Computed values

With RPBE on rescaled r2SCAN geometries, we obtain for a free-standing 0.76 nm thick (111) film of CoSi (P213) (12 atomic layers, unlike faces with the top one Co-terminated and cut 0.71 Å above the next Si layer, with 3 F atoms/nm² adsorbed in an ordered layer on the top face, 300 K, current along [1-21]) (remark: not checked against measurements; functionals differ widely on its moments) a ballistic conductance divided by width (G$_{b}$/W) of 2.47 G₀/nm, a conductance per unit cross-section in the ballistic limit of 0.248 ×10¹⁵ S/m², a specific ballistic conductance (G/A) divided by its bulk value of 3.25, a conductivity normalised by its bulk value at the same constant τ of 2.43, a ratio of majority-spin to total ballistic conductance of 49 % and a fraction of the adsorbate-free film's ballistic conductance along the same lattice direction of 0.930. Calculations on the band of the antisymmetric C-H stretch of CH3 bonded to N (4 modes per cell) at the reacting site after the step SiMe3* → SiMe2* + Me* (earlier: SiMe3(NMe2) dissociates at its bond to NMe2) on clean (111) surface of aluminum (1.1 nm² cell) with GGA-PBEsol (remark: not checked against measurements; the product may have lower forms) yield an infrared intensity I$_{⊥}$ (per cell, field perpendicular to the surface plane) of 12 km/mol. Calculations on an ordered monolayer of the thiol C4H10S (R-SH → RS* + ½ H2, R = butyl) on uncoated ZrN(100) substrate (4.77 molecules per nm², 1 per cell) with rev-vdW-DF2 (remark: not checked against measurements) yield a reaction energy per molecule relative to the uncoated surface and gas-phase molecules (negative = favorable) of -2.14 eV, a monolayer formation energy per unit area from the uncoated surface and the gas (negative if favourable) of -10.2 eV/nm² and a bare-surface work function Φ$_{0}$ of 2.74 eV. Calculations on Cr on Al's site at the threading edge (a-type) dislocation in AlN (P63mc) (Burgers vector 1/3⟨11-20⟩, line along [0001], glide plane (1-100), core structure: 4 ring, one defect per 10.0 Å of line) with r²SCAN yield a d$_{min}$(Cr–X) in bulk, X = any neighboring atom, charge state 0 of 1.96 Å, a Löwdin atomic charge on Cr in the bulk (q = 0) of 1.32 e, a local magnetic moment of Cr in the bulk host, charge state 0 (Hirshfeld partitioning) of 2.60 Bohr magnetons and a relaxation volume Ω$_{rel}$ in the bulk for charge state 0 of 2.9 Å3. With harmonic transition-state theory on r2SCAN+rVV10//rev-vdW-DF2, we obtain for surface AlH(CH$_{3}$)$_{2}$ splitting into AlH(CH$_{3}$) and CH$_{3}$, all adsorbed, on Al/Sc-terminated Al$_{3}$Sc(111) precovered with 8.6 CH$_{3}$ per nm² (1.16 nm² cell) (remark: the same calculation in rev-vdW-DF2 missed its lab check on clean surfaces' barriers) a 200 °C forward rate constant, log10(k/s⁻¹) of -4.4, a 300 °C forward rate constant, log10(k/s⁻¹) of -1.8, a 400 °C forward rate constant, log10(k/s⁻¹) of -0.1 and a decadic logarithm of the reactive sticking coefficient at 300 °C in the absence of blocking by the layer of -13.8. With PBEsol on rescaled r2SCAN geometries, we obtain for an interstitial bromine atom in TaN (tantalum(III) nitride) (#187) (Br takes a site of N and pushes that atom out, under 1 bar each of HBr and H2, if no compound forms) (remark: not checked against measurements; the small cell strains the interstitial, raising its energy) a log10 of the bromine solubility (atoms per host atom) at 100 °C of -166.5, a log10 of the bromine solubility (atoms per host atom) at 400 °C of -94.7 and a log10 of the bromine solubility (atoms per host atom) at 800 °C of -61.4. Calculations on substitutional Te on the Se site of freestanding single-layer Janus MoSSe (2H phase) with dielectric-dependent range-separated hybrid r2SCAN yield an equilibrium charge state at midgap of 0.00 e and a single stable charge state of 0.00 e. Calculations on CH$_{3}$CH(CH$_{3}$)OH* → CH$_{3}$CH(CH$_{2}$)OH* + H* on Ru(0001) precovered with 2.9 CH$_{2}$CHCH$_{2}$/nm² (1.02 nm² cell) with rev-vdW-DF2 (remark: this method missed its lab check on clean surfaces' barriers; any barrier to entering the layer is left out) yield an E$_{TS}$ − E(gas-phase reactant) of 0.14 eV.